Simulation summary

ZrSnO4 in P2/c by G0W0@r²SCAN, before the exciton => computed band gap by G0W0, before the exciton 5.71 eV
ThNi5 in P6/mmm, (21-31) surface by r²SCAN => surface energy 2.16 J/m²